Computed values

Within HSE, yttrium on hafnium's site in a stack of monoclinic HfO2(010) sandwiched between TiN(001) electrodes with 7.5 more oxygen atoms per nm² (in m-HfO2, 3.1 Å from the outermost atomic plane of the electrode at interface 1, coordinated by 7 O, 9.4×10¹³ cm⁻²) (remark: one site in one model; includes a wider rearrangement of the stack; only its sign was checked against measurements) is found to have a change in n-type Schottky barrier height, ΔSBH_n (positive with rising EWF) of 0.17 eV.